crystal; system; method; remark; BE relative to a free NH₂ radical (positive = bound), charge state 0 initial and final [eV]; E_bind (> 0 for bound) with respect to free NH₂•, E_F at VBM(GaN) [eV]; ΔE_b (positive if bound) vs. free •NH₂, E_F = (E_VBM + E_CBM)/2 of GaN [eV]; binding energy (positive if bound) relative to a free NH₂ radical, Fermi level at the CBM of GaN [eV]
Ga dangling bond with three N back-bonds and added NH₂ near the SiO₂ interface on the polar faces of GaN; distance from interface 1 0.7 Å, within GaN, (0001) Ga-face in contact with SiO₂; HISS; "one site in one model; the site was built around H, so may be tight; a lower structure may be missing; the passivant also bonds to other atoms; its depth differs with its charge; not checked against measurements"; 4.20; 2.89; 2.74; 4.20